| Compound | Symmetry | Functional | Conduction-band effective mass [m_e] |
|---|---|---|---|
| monoclinic Tl3Dy2SbTe6 | C2/m | r²SCAN+rVV10 | 0.21 |
| orthorhombic samarium oxycarbonate | Cmcm | DFT (r2SCAN) | 1.00 |
| tetragonal copper(II) hexafluorozirconate | I4/mmm | DFT (r2SCAN) | 1.70 |
| perovskite gadolinium chromite | - | r²SCAN+U | 1.30 |
| TlYCl4 | C2/c | r²SCAN+rVV10 | 1.50 |
| triclinic C10H9ClN4OS | P-1 | r²SCAN+rVV10 | 16.00 |
| Ag(O2)F | Cmcm | r²SCAN+rVV10 | 6.00 |
| monoclinic P2H | C2/m | r²SCAN+rVV10 | 0.45 |
| monoclinic LiCaMnCl5 | C2/c | r²SCAN+U+rVV10 | 4.40 |
| rhombohedral CuCo2Fe3(PO4)6 | R3 | r²SCAN+U | 11.00 |
| hexagonal BaAgAs | P-6m2 | r²SCAN+rVV10 | 0.07 |
| monoclinic CrSbO5 | C2/c | r²SCAN+U | 4.30 |